Simulation summary

Sr$_2$Au$_3$Zn$_4$Ga (space group P-4m2)
functional: r²SCAN
Bader volume averaged over Sr sites: 19.1 Å³
Bader volume averaged over Au sites: 28.2 Å³
Bader volume averaged over Zn sites: 16.6 Å³
Bader volume averaged over Ga sites: 20.8 Å³